{"compound": "α-cristobalite SiO2(101) with 4.9 single silanols per nm²", "system": "reaction O-GaMe2* + MeNH2 → O-GaMe(NHMe)* + CH4 (co-reactant's ligand exchange; following O-H* + GaMe3 → O-GaMe2* + CH4; the grafted Ga is bonded to one O and one OH of the surface), 1.63 nm² cell", "method": "transition-state theory on HSE06-D3(BJ)//r2SCAN+rVV10 with a ωB97M-V cluster correction", "remark": "r2SCAN+rVV10 missed its lab check on barriers", "log_10 k(100 °C) for barrier crossing by the adsorbed reactant (k in s⁻¹)": -6.4, "log_10 k(200 °C) for barrier crossing by the adsorbed reactant (k in s⁻¹)": -2.5, "log_10 k(300 °C) for barrier crossing by the adsorbed reactant (k in s⁻¹)": 0.1, "log_10 k(400 °C) for barrier crossing by the adsorbed reactant (k in s⁻¹)": 1.8}
{"compound": "clean Ge(111)-(2×2) with adatoms", "system": "reaction Sb(CH3)3(g) → Sb(CH3)2* + CH3* (dissociative adsorption; Sb(CH3)2 goes to the Ge adatom and CH3 to the Ge rest atom) at an adatom and the nearest rest atom (bare Ge and bare Ge), 1.66 nm² supercell", "method": "transition-state theory on r2SCAN+rVV10", "remark": "this method missed its lab check on barriers; a higher saddle may lie on the way; a spin crossing wasn't calculated; its electronic state is in doubt", "base-10 logarithm of the rate constant (s⁻¹) at 300 °C, with the adsorbed state as the initial state": 1.3, "base-10 logarithm of the rate constant (s⁻¹) at 400 °C, with the adsorbed state as the initial state": 3.1, "base-10 logarithm of the rate constant (s⁻¹) at 500 °C, with the adsorbed state as the initial state": 4.4}
{"compound": "otherwise adsorbate-free Si(001) 2×1 surface with one Ge atom in the subsurface directly under the adsorption site", "system": "reaction GeH3* → GeH2* + H* (decomposition of an adsorbed fragment; the group's H moves to a surface Si atom that is two bonds from its site) at the two atoms of one dimer (Si-GeH3 and Si-H), 2.36 nm² supercell", "method": "transition-state theory on RPBE//r2SCAN+rVV10", "remark": "r2SCAN+rVV10 missed its lab check on barriers; a lower path may exist; may be too high, as neighbouring dimers tilt alike at a saddle", "log₁₀ of the first-order rate constant for barrier crossing at 400 °C, in s⁻¹": 6.1, "log₁₀ of the first-order rate constant for barrier crossing at 600 °C, in s⁻¹": 7.5, "log₁₀ of the first-order rate constant for barrier crossing at 800 °C, in s⁻¹": 8.3, "log₁₀ of the first-order rate constant for barrier crossing at 1000 °C, in s⁻¹": 8.9}